crystal; symmetry; method; result
C22H26CdN4O6; C2, #5; r2SCAN+rVV10; "occupation n_2p per C atom 2.7; C 2p-band center vs. VBM (occupied states) -4.68 eV; occupation n_2p per O atom 4.7; O 2p-band center vs. VBM (occupied states) -2.92 eV"
RbAgSrCl4; P21/m, #11; r2SCAN+rVV10; "energy above the hull (EAH) 73 meV atom⁻¹; cohesive energy E_c 3.64 eV atom⁻¹; mass density 3.49 g/cc"
LaFeN2; P3121, #152; DFT (r2SCAN); "electron effective mass in the ab plane 2.3 m_0; m_e* along c 6.5 m_0"
V3FePt12; P4/mmm, #123; DFT (r2SCAN); "V 3d projected DOS at the Fermi level (states/eV per V atom) 1.62; Fe 3d projected DOS at the Fermi level (states/eV per Fe atom) 0.59; Pt 5d projected DOS at the Fermi level (states/eV per Pt atom) 0.74"